When orthorhombic Ti5VNiPd intermetallic [Pmm2] (biaxial ε∥ = +4.5%, (100) plane) is calculated with r²SCAN, the computed energy band gap is 0.00 eV. We ran PBEsol on rhombohedral strontium magnesium selenide (Sr4MgSe5) [R-3m] and found that its effective mass of electrons is 0.40 m₀.